- hexagonal Fe₃Ta₂Ge in P6₃/mmc, no. 194, double counting: fixed, kelvin: 600: r2SCAN+DMFT at 600 K with a fixed double counting magnetic-ion PDOS normalized to the total DOS at the poorer DMFT gap edge (0 when the gap is absent or determined by a wide band) 0.00 %
- MgMnGe in P4/nmm, double counting: fixed, kelvin: 1000: r2SCAN+DMFT at 1000 K with a fixed double counting magnetic-ion PDOS normalized to the total DOS at the poorer DMFT gap edge (0 when the gap is absent or determined by a wide band) 0.00 %
- Y6MnBi2 in P-62m, double counting: fixed, kelvin: 600: r2SCAN+DMFT at 600 K with a fixed double counting magnetic-ion PDOS normalized to the total DOS at the poorer DMFT gap edge (0 when the gap is absent or determined by a wide band) 0.00 %
- monoclinic VS₃ in P2₁/m, no. 11, double counting: following, kelvin: 600: r2SCAN+DMFT at 600 K magnetic-ion PDOS normalized to the total DOS at the poorer DMFT gap edge (0 when the gap is absent or determined by a wide band) 0.00 %
- tetragonal Ni₆MnAs in P4/mmm, no. 123, double counting: fixed, kelvin: 600: r2SCAN+DMFT at 600 K with a fixed double counting magnetic-ion PDOS normalized to the total DOS at the poorer DMFT gap edge (0 when the gap is absent or determined by a wide band) 0.00 %
- monoclinic Co₃FeB₄ in Pm, no. 6, double counting: fixed, kelvin: 600: r2SCAN+DMFT at 600 K with a fixed double counting magnetic-ion PDOS normalized to the total DOS at the poorer DMFT gap edge (0 when the gap is absent or determined by a wide band) 0.00 %
- MnFe14Si in Cmmm, double counting: fixed, kelvin: 600: r2SCAN+DMFT at 600 K with a fixed double counting magnetic-ion PDOS normalized to the total DOS at the poorer DMFT gap edge (0 when the gap is absent or determined by a wide band) 0.00 %